First-principles data

Calculations on N adatom on Ir(211) precovered with 9.1 NH per nm² (1.09 nm² of surface per periodic cell) with optB88-vdW//rev-vdW-DF2 (remark: the same calculation in rev-vdW-DF2 missed its lab check on clean surfaces) yield a formation energy referenced to gas-phase NH3 and H2 of 1.44 eV and a change in adsorption energy relative to the clean surface (positive = weaker binding) of 1.26 eV.

With r2SCAN on r2SCAN+rVV10 geometries, we obtain for a Cl atom (bonded to Zr; 3.9 Å above the adsorbate-free surface's top heavy atom) of intact adsorbed ZrCl4 on clean amorphous Al2O3 (θ = 0.90 nm⁻²) (remark: one small patch, and a learned potential made the glass; at best metastable, as a reacted form is lower) a Q_Bader of Cl (ground state) of -0.61 e, a net Bader charge of the core-ionized chlorine atom, core-hole charge included of 0.09 e and a screening electrons gained by the adsorbate with the core hole (Bader count, which overstates charge transfer) of 0.21.

With r2SCAN+rVV10//rev-vdW-DF2, we obtain for Al(CH3)2 adsorbed on Al-terminated Al3Ta(110) precovered with 5.7 I per nm² (1.4 nm² of surface per periodic cell) (remark: the same calculation in rev-vdW-DF2 missed its lab check on clean surfaces; an adsorbed state may be short-lived) a formation energy (reference species: Al(s), CH4(g), H2(g)) of 0.43 eV.

With r2SCAN meta-GGA, we obtain for platinum at an interstitial site in nickel disilicide (space group No. 225) (remark: not checked against measurements; it pushes an atom of Ni off its site) a Pt defect formation energy (reference: elemental bulk Pt) of 1.07 eV.

Calculations on magnesium-site nickel in magnesia (charge 0, spin 1, about Oh symmetry, nucleus: Ni with 6 O at 2.11 Å, part of the defect and with the most spin) with HSE06 hybrid DFT (remark: transition-metal guests' couplings missed their lab check; the orbital term is left out, and may be large) yield a dipolar hyperfine parameter T for ⁶¹Ni (A_∥ = A_iso + 2T) of 0.00 MHz.

With r2SCAN meta-GGA, we obtain for interstitial H atom in the vicinity of the a-La2O3/a-HfO2 interface (on the a-HfO2 side, 3.8 Å from interface 1, bonds: 1 O at charge +1, 2 Hf and 2 La at charge -1) (remark: one site in one model; shallow levels aren't counted; its depth differs with its charge) an equilibrium charge state for E_F = E_VBM of a-La2O3 of 1 e and a q at E_F = E_CBM of amorphous La2O3 of -1 e.

With HSE06 ΔSCF on r2SCAN+rVV10 geometries, we obtain for a surface Hf atom (bonded to 4 O and 3 Cl, and to F of the adsorbate; 2.0 Å below the adsorbate-free surface's top heavy atom) beside reacted HF (split into F (on Hf) and H (on Cl)) on chlorinated monoclinic HfO2(-111), with 2.3 terminal Cl and 6.9 bridging Cl per nm² (coverage 0.76 per nm²) (remark: its lab check passed, but had no case like this; other products may be lower; less sure for a transition metal in a compound) a Hf 4f7/2 CLS relative to the substrate component of 0.42 eV.

With r2SCAN+rVV10, we obtain for the reaction B-N + HCl → B-Cl + H-N of one molecule with one B-N bond in amorphous sp²-bonded BN (at one 1.45 Å bond picked for a low transition state, with the attacked B bonded to 3 N, and the leaving N to 3 B at angles of 112° and 115° to the bond) (remark: the glass is a bond-switching model; the molecule falls apart with next to no barrier; the attacked bond doesn't fully break) a zero-point energy correction to the reaction energy (relative to the free gas and the empty glass) of 0.18 eV.